Calculated properties

[r2SCAN] CoTa2 (I4/mcm, #140), (100) slab, slab thickness = 9.1 Å: surface energy = 3.2 J/m²
[PET-OMat-S (machine-learned potential)] Cd2HgS2Se (Cmc21), Ga substituting for Hg, 1 in 6: substitution energy = -0.8 eV